1. HfTa₃C₄ [Pm3̄m]: DFT (PBEsol) density of states within about 0.4 eV of the Fermi energy 0.318 states/eV per atom
2. TiW₂HfSi₄ [Pmm2]: DFT (r2SCAN) density of states within about 0.4 eV of the Fermi energy 0.460 states/eV per atom
3. Nb₃Au [Pm3̄n]: DFT (r2SCAN) density of states within about 0.4 eV of the Fermi energy 1.137 states/eV per atom
4. Ta2W2CN3 [P3m1], Se substituting for N (next to 6 W), 1 in 12: DFT (PBEsol) density of states within about 0.4 eV of the Fermi energy 0.278 states/eV per atom
5. Mg₃Al₄ [C2/m], Zn replacing Al (next to 6 Al and 6 Mg), 8.33% Zn: DFT (LDA) (remark: doubtful: the cells may differ in a second way, such as a distortion that only some of them made, so their differences needn't come from the stated change) density of states within about 0.4 eV of the Fermi energy 0.392 states/eV per atom
6. Zr₃Ag [P4/mmm], Sc replacing Zr (site 1 of 2), under -1% of biaxial strain in the (001) plane, 4.17% Sc: DFT (PBEsol) density of states within about 0.4 eV of the Fermi energy 1.239 states/eV per atom
7. rock-salt InP [Fm-3m], O substituting for P, 1 in 16: DFT (r2SCAN) (remark: doubtful) density of states within about 0.4 eV of the Fermi energy 0.349 states/eV per atom
8. Co₆MoSi₆ [P6/mmm]: DFT (r2SCAN) density of states within about 0.4 eV of the Fermi energy 0.552 states/eV per atom